DFT results

formula & space group & system & theory & enthalpy of solution of Pd substituting for Ta [eV] & Ta-site substitutional solution enthalpy of Pd at solute saturation [eV] & change in supercell volume on replacing one tantalum atom with palladium [Å^3] \\
\hline
β-tantalum metal & P4_2/mnm, No. 136 & isolated Pd solute atom & DFT (r2SCAN) & -0.81 & -0.02 & -5.0 \\